Mg₂HgTe₃ (Imm2) (temperature: 300, mass of: Hg, mass: 24.3) was studied in Boltzmann equation in r2SCAN, with Hg's mass set to 24.3, where its mean lattice thermal conductivity at 300 K by the Boltzmann equation in r2SCAN, with one element's mass changed equals 4.96 W/(m K), its lattice thermal conductivity in its best direction at 300 K by the Boltzmann equation in r2SCAN, with one element's mass changed equals 5.14 W/(m K), its lattice thermal conductivity in its worst direction at 300 K by the Boltzmann equation in r2SCAN, with one element's mass changed equals 4.73 W/(m K), its ratio of the best direction's lattice thermal conductivity to the worst's at 300 K by the Boltzmann equation in r2SCAN, with one element's mass changed equals 1.09, its mean lattice thermal conductivity with one isotope of each element at 300 K by the Boltzmann equation in r2SCAN, with one element's mass changed equals 5.04 W/(m K) and its mean width of the phonons, as a share of their frequency, at 300 K by the Boltzmann equation in r2SCAN, with one element's mass changed equals 2.70 %.